DFT results

InAl3P2As2 (R3m, #160), at 2 GPa
functional: r2SCAN
lattice constant a: 3.986 Å
lattice constant c: 39.06 Å
density: 3.776 g/cm³
mean distance to the nearest neighbour: 2.396 Å
shortest distance from In to its first shell of neighbours: 2.488 Å
longest distance from In to its first shell of neighbours: 2.609 Å